{"formula": "hexagonal Ni3Sn", "xc": "r2SCAN + Boltzmann transport", "remark": "this method missed its lab check", "phonon-limited resistivity at 373 K (along a) [μΩ cm]": 21.7, "phonon-limited resistivity at 373 K (along c) [μΩ cm]": 8.79, "phonon-limited resistivity at 373 K (averaged over directions) [μΩ cm]": 14.6}
{"formula": "amorphous Si4O5N2", "case": "one CO molecule", "xc": "PBE0-D3(BJ) on r2SCAN+rVV10 geometries", "remark": "not checked against measurements; a learned potential made the glass; for the intact gas, which may also react with the glass", "barrier to permeation (highest point of the easiest path through the glass, relative to the free gas, median over 5 cells) [eV]": 1.64}
{"formula": "an intermediate of the gas-phase ligand exchange In(CH3)3 + AlH(CH3)2 → InH(CH3)2 + Al(CH3)3", "case": "singlet, with both the old and the new bonds", "xc": "ωB97X-D3(BJ)", "In-C distance (bond that the reaction breaks) [Å]": 2.44, "In-C Mayer bond order (bond that the reaction breaks)": 0.40, "Al-H distance (bond that the reaction breaks) [Å]": 1.76, "Al-H Mayer bond order (bond that the reaction breaks)": 0.52, "In-H distance (bond that the reaction forms) [Å]": 1.89, "In-H Mayer bond order (bond that the reaction forms)": 0.40}
{"formula": "Ni(cyclo[CCHCHCHCH])Cp adsorbed on Ni/Si-terminated NiSi(111)", "xc": "optB88-vdW//rev-vdW-DF2", "remark": "the same calculation in rev-vdW-DF2 missed its lab check", "formation energy (against Ni(s), CH4(g) and H2(g)) [eV]": 9.71}
{"formula": "an isolated pair of neutral Co and Sb atoms", "case": "lowest electronic state found, head-on collision, by centre-of-mass energy", "xc": "scalar-relativistic r2SCAN", "remark": "not checked against measurements", "distance of closest approach (at 300 eV) [Å]": 0.859, "distance of closest approach (at 1000 eV) [Å]": 0.619, "distance of closest approach (at 3000 eV) [Å]": 0.4459}
{"formula": "amorphous-phase InGaZnO4", "case": "H atom (neighbours Zn at 1.75 Å (which has 3 O), In at 2.10 Å (5 O); nearest O at 2.62 and 2.79 Å) at interstitial H (charge -1; as H on metal; nearest metals Zn at 1.7 Å, In at 2.1 Å, Zn at 2.9 Å, Ga at 3.0 Å and In at 3.2 Å)", "xc": "r2SCAN meta-GGA", "remark": "such values missed their lab check, which had only other elements; a learned potential made the glass; usually not the lowest form at this charge; includes a lasting rearrangement of the glass; the sign means little, as η is near 1", "quadrupole coupling C_Q of ²H [MHz]": 0.028, "field-gradient asymmetry η": 0.91}
{"formula": "AlN(0001) with a mixed termination of 75% Al–NH2 and 25% Al–NH3, after F replaces 6.0 × 10¹⁴ NH2 per cm²", "case": "1.00 nm² cell", "xc": "r2SCAN+rVV10", "remark": "the polar slab has an unscreened field", "shift of the vacuum level from the unmodified surface (against the potential deep in the slab) [eV]": 0.94}
{"formula": "bixbyite indium(III) oxide", "sg": "Ia-3", "case": "point defect N_O, neutral, 1 unpaired electron, 1e20 defects/cm³", "xc": "PBEsol (partly with r2SCAN force constants) + T-matrix and Boltzmann transport", "remark": "the same calculation in r2SCAN missed its lab check; leaves out scattering by the defect's spin or reorientation", "mean phonon-defect scattering rate from the mass change alone (0.5 THz) [ns⁻¹]": 5e-06, "mean phonon-defect scattering rate from the mass change alone (1 THz) [ns⁻¹]": 7.6e-05, "mean phonon-defect scattering rate from the mass change alone (1.5 THz) [ns⁻¹]": 0.00037, "mean phonon-defect scattering rate from the mass change alone (2 THz) [ns⁻¹]": 0.0012, "mean phonon-defect scattering rate from the mass change alone (3 THz) [ns⁻¹]": 0.0037, "mean phonon-defect scattering rate from the mass change alone (4 THz) [ns⁻¹]": 0.0047}
{"formula": "Si2N2O", "sg": "Cmc21", "case": "F on O's site next to a vacancy of N, charge -2, atom: N with 3 Si at 1.68 to 1.91 Å, 2.5 Å from the defect", "xc": "r2SCAN ΔSCF", "remark": "such values missed their lab check", "core-level N 1s binding-energy shift (relative to the perfect crystal) [eV]": -2.30, "initial-state part of the N 1s shift (relative to the perfect crystal) [eV]": -2.03, "final-state (screening) part of the N 1s shift (relative to the perfect crystal) [eV]": -0.27}
{"formula": "CH2C(O)CHC(C)O(ads) → CH2C(O)CHCO(ads) + C(ads) on Co(0001)", "xc": "RPBE//rev-vdW-DF2", "activation barrier from the adsorbed reactant [eV]": 0.91}
{"formula": "C2H4(ads) → CH2CH(ads) + H(ads) on the Ir(111) surface", "xc": "harmonic transition-state theory on rev-vdW-DF2", "remark": "this method missed its lab check on barriers", "log10 of the forward rate constant in s⁻¹ (200 °C)": 10.9, "log10 of the forward rate constant in s⁻¹ (300 °C)": 11.2, "log10 of the forward rate constant in s⁻¹ (400 °C)": 11.4, "log10 of the backward rate constant in s⁻¹ (300 °C, per site at unit coverages)": 8.8, "log10 of the reaction probability per collision from the gas (300 °C)": 0.0}
{"formula": "reaction Ru(C6H6)(chd)(g) + 5 CH3CH2OH(g) → Ru(s) + 5 CH3CHO(g) + 6 C2H4(g)", "case": "chd: 1,3-cyclohexadiene", "xc": "rev-vdW-DF2", "remark": "this method missed its lab check, putting depositions too far uphill", "electronic reaction energy [eV]": 4.77, "reaction free energy with each gas at 1 bar (200 °C) [eV]": -0.26, "reaction free energy with each gas at 1 bar (300 °C) [eV]": -1.15, "reaction free energy with each gas at 1 bar (400 °C) [eV]": -2.04}
{"formula": "diamond-cubic Ge", "sg": "Fd-3m", "case": "Al on Ge's site next to As on Ge's site, at the measured lattice, charge 0, atom: Ge with 1 Al at 2.44 Å and 3 Ge at 2.44 to 2.45 Å, 2.4 Å from the defect", "xc": "r2SCAN meta-GGA", "Bader charge of Ge (ground state) [e]": -0.49, "change in the Bader charge of Ge (from the perfect crystal) [e]": -0.49}
{"formula": "silicon carbide (SiC)", "sg": "P63mc", "case": "N substituting for C at the 30° C-core basal Shockley partial, 4H polytype, Burgers vector 1/3⟨1-100⟩, line along ⟨11-20⟩, glide plane (0001), core structure: glide set, with its core atoms paired along the line, one defect per 12.3 Å of line", "xc": "dielectric-dependent r2SCAN hybrid on r2SCAN geometries", "remark": "the same calculation in r2SCAN missed its lab check in Si", "binding energy to the dislocation (positive if they attract, Fermi level at mid-gap, charge 0 at the core and +1 in the bulk) [eV]": 1.72}
{"formula": "clean TiN(100)", "case": "reaction Ru(chd)(CO)3 → Ru(chd)(CO)2* + CO* (Ru(chd)(CO)3 = tricarbonyl(1,3-cyclohexadiene)ruthenium) at a full inhibitor layer of acetic acid (bound by AcOH → C2H3O2* + ½ H2; 5.6 per nm²), 1.78 nm² cell, gas at 10 Pa", "xc": "transition-state theory on rev-vdW-DF2//r2SCAN+rVV10", "remark": "not checked against measurements; from a constrained structure, not a true saddle; with estimated vibrations", "log10 of the reaction probability per collision (250 °C)": -41.0}
{"formula": "gas-phase dissociative electron attachment e⁻ + CuCl(vtms) → Cu(vtms)⁻ (as loosely held pieces) + Cl", "case": "vtms: vinyltrimethylsilane", "xc": "PBE0-D3(BJ)//ωB97X-D3(BJ)", "remark": "not checked against measurements", "thermochemical threshold energy at 0 K [eV]": 4.13}
{"formula": "amorphous oxide of In and Ga in the atomic ratio 1:1", "case": "O atom (bonded to 3 In; 3.30 Å from the defect) at interstitial H (charge -1; as H on metal; nearest metals In at 1.7 Å, In at 2.0 Å, Ga at 3.2 Å, Ga at 3.5 Å and In at 3.5 Å)", "xc": "r2SCAN meta-GGA", "remark": "not checked against measurements; a learned potential made the glass; usually not the lowest form at this charge; includes a lasting rearrangement of the glass; without the cell's charged background, about 0.2 eV higher per unit of positive charge; with the core hole its sign may differ", "initial-state O 1s binding-energy shift (relative to its element's mean in the defect-free film) [eV]": -0.25, "initial-state O 1s binding-energy shift (relative to the same atom without the defect) [eV]": 0.01}
{"formula": "surface reaction MoF5(ads) + H(ads) → MoF4(ads) + HF(ads) on Mo(110)", "xc": "rev-vdW-DF2", "remark": "this method puts whole depositions too far uphill", "reaction energy (each species adsorbed separately) [eV]": 1.04}
{"formula": "pristine (-111) facet of m-HfO2", "case": "surface Hf atom (bonded to 6 O, and to N of the adsorbate; 1.3 Å below the adsorbate-free surface's top heavy atom; one of 2 alike) beside the adsorbed product of the step SiMe3(NMe2) → SiMe3* + NMe2*, coverage 0.76 per nm²", "xc": "HSE06 ΔSCF on r2SCAN+rVV10 geometries", "remark": "its lab check passed, but had no case like this; its calibration, in a metal, may not carry over; the product may have lower forms; less sure for a transition metal in a compound", "core-level Hf 4f7/2 binding energy (from the vacuum level of the adsorbate-free surface, calibrated to one measured line) [eV]": 21.45}
{"formula": "LaSn", "sg": "Cmcm", "case": "r2SCAN structure, axes c < a < b", "xc": "PBEsol + Boltzmann transport with a constant mean free path", "remark": "the same calculation in r2SCAN missed its lab check; so anisotropic that a polycrystal's value can lie far from the mean", "apparent carrier density from the size of the mean Hall coefficient at 295 K [×10²² cm⁻³]": 2.60, "Hall mobility at 295 K per nm of mean free path [cm²/(V s)]": 1.06}
{"formula": "amorphous Si3N4 surface with 4.3 NH2 nm⁻² and 4.3 NH nm⁻²", "case": "reaction N-H* + HfCl4 → N-HfCl3* + HCl at a full inhibitor layer of butyltrihydroxysilane (bound by Si(nBu)(OH)3 + NH2* → SiC4H11O3* + NH3; 3.4 per nm²), less one molecule per cell,, 1.16 nm² cell, gas at 10 Pa", "xc": "transition-state theory on ωB97M-V//r2SCAN+rVV10", "remark": "not checked against measurements; an unconfirmed saddle; its edge-sharing tetrahedra may be unusually reactive; one patch of a glass that a learned potential made; the reference layer relaxed to a lower form; the separated products may be too high; the slab has a lower form; with estimated vibrations", "log10 of the net rate per site in s⁻¹, ignoring competing reactions (150 °C)": -11.2, "log10 of the net rate per site in s⁻¹, ignoring competing reactions (250 °C)": -5.9, "log10 of the net rate per site in s⁻¹, ignoring competing reactions (350 °C)": -2.4}
{"formula": "gas-phase reaction Co(acnac)2 → Co(acnac) + acnac", "case": "acnac: 4-methylamino-3-penten-2-onato", "xc": "r2SCAN-D4//PBE0-D3(BJ)", "remark": "not checked against measurements; a ground state's spin is unsure", "bond dissociation enthalpy at 298 K [kJ/mol]": 419.6}
{"formula": "gas-phase dissociation SiF(OMe)2 → Si(OMe)2 + F", "xc": "B2GP-PLYP-D3(BJ)//ωB97X-D3(BJ)", "remark": "not checked against measurements", "bond dissociation energy at 0 K [eV]": 4.53}
{"formula": "amorphous SiO2 with 4.1 OH per nm²", "case": "tetrakis(dimethylamido)zirconium adsorbed, 1.45 nm² cell", "xc": "ωB97M-V//r2SCAN+rVV10", "remark": "not checked against measurements; one patch of a glass that a learned potential made; the slab has a lower form", "molecular adsorption energy (negative if bound) [eV]": -1.29}
{"formula": "Si-terminated tetragonal WSi2(112) with an adlayer of O atoms", "case": "1.24 nm² cell", "xc": "rev-vdW-DF2", "remark": "the surface itself rearranges; at best metastable in rev-vdW-DF2; may be far too high, as forms that rebuild the surface were set aside", "work function (19.3 per nm²) [eV]": 4.78, "mean Bader charge per adsorbate (19.3 per nm²) [e]": -1.55}
{"formula": "cobalt disilicide (CoSi2)", "sg": "Fm-3m", "case": "suspended (111)-oriented film, 1.23 nm in thickness,, 12 atomic layers, both faces Si-terminated and cut 0.77 Å above the next Co layer, 300 K, current along [10-1]", "xc": "r2SCAN meta-GGA", "remark": "not checked against measurements", "ballistic conductance per width [G₀/nm]": 13.5, "ballistic conductance per cross-sectional area [×10¹⁵ S/m²]": 0.856, "ratio to the bulk's ballistic conductance per area": 1.07, "ratio to the bulk's conductivity (at the same constant relaxation time)": 0.833}
{"formula": "Ba-substituted polar orthorhombic HfO2 with Ba on 3.12% of cation sites and 1.56% of the O sites vacant to compensate it", "case": "(001) film at +2% biaxial strain, one quasi-random Hf31BaO63 cell, uniform polarization reversal with oxygen crossing the cation planes, through Pbcm", "xc": "DFT-LDA", "remark": "not checked against measurements", "switching barrier [meV per formula unit]": 153.9, "energy of the reversed state relative to the start, with the dopants left in place [meV per formula unit]": -0.1, "spontaneous polarization (half the charge switched along c) [μC/cm²]": 66.2}
{"formula": "Ga-doped wurtzite AlN with Ga on 33.3% of cation sites", "case": "stress-free, one quasi-random Al32Ga16N48 cell", "xc": "r2SCAN meta-GGA", "remark": "the same calculation in r2SCAN+rVV10 missed its lab check", "optical permittivity perpendicular to c": 4.53, "optical permittivity along c": 4.71}
{"formula": "unsupported 6-cation-layer Hf0.5Zr0.5O2 (001) slab cleaved from the tetragonal P42/nmc phase", "case": "indexed on a 3.6 × 3.6 × 5.2 Å cell, Hf and Zr in alternate planes, at -1.5% biaxial strain, bare", "xc": "r2SCAN+rVV10", "remark": "not checked against measurements", "effective coordination number in cation layer 1 (counted from the surface, mean of both faces)": 4.7, "effective coordination number in cation layer 2 (counted from the surface, mean of both faces)": 5.9, "effective coordination number in cation layer 3 (counted from the surface, mean of both faces)": 6.3}
{"formula": "Ga-doped wurtzite Al0.67Sc0.33N with Ga on 8.33% of cation sites", "case": "(0001) film at -2% biaxial strain, one quasi-random Al28Sc16Ga4N48 cell, single domain", "xc": "r2SCAN meta-GGA", "remark": "not checked against measurements", "piezoelectric constant e33 [C/m²]": 1.65, "piezoelectric constant e31 [C/m²]": -0.74, "piezoelectric constant e15 [C/m²]": -0.39, "piezoelectric constant e31,f of a clamped film [C/m²]": -1.56}
{"formula": "formation of adsorbed EtCp and SiH2 from adsorbed cyclo[C(CH2CH3)(SiH2)CHCHCHCH] on nickel-terminated delta-Ni2Si(100) (axis convention b < a < c)", "xc": "r2SCAN+rVV10//rev-vdW-DF2", "remark": "the same calculation in rev-vdW-DF2 missed its lab check", "activation barrier from the adsorbed reactant [eV]": 1.07}
{"formula": "amorphous Ta2O5 with 4.7×10¹⁴ OH/cm²", "case": "tricarbonyl(trimethylenemethane)ruthenium adsorbed on a full inhibitor layer of ethanol (bound by EtOH + OH* → C2H5O* + H2O; 4.7 per nm²), 1.27 nm² cell, gas at 10 Pa", "xc": "transition-state theory on optB88-vdW//r2SCAN+rVV10", "remark": "not checked against measurements; one patch of a glass that a learned potential made; the slab has a lower form; with estimated vibrations", "log10 of the equilibrium fractional coverage by the intact molecule, ignoring reactions (250 °C)": -8.0}